Simulation summary

formula; symmetry; case; functional; result
tetragonal Sc₂SnO₂; I4/mmm, No. 139; -; rVV10; volume 17.5 Å³ per atom
tetragonal KAgSe; P4/nmm, No. 129; -; vdW-DF2; "shear modulus (Hill average) 11.03 GPa; Young's modulus (Hill average) 28.96 GPa; elastic constant C11 41.73 GPa; elastic constant C12 13.09 GPa; elastic constant C13 20.32 GPa; elastic constant C33 42.62 GPa"
cubic MgRhPdZn(110) surface; F-43m, No. 216; d_slab = 4.3 Å; vdW-DF-C09; density of states within about 0.2 eV of the Fermi level 0.512 states/eV per atom
Rb2ZrBr6; Fm-3m; (111) surface, 6.1 Å film; r2SCAN+rVV10; surface energy 0.14 J/m²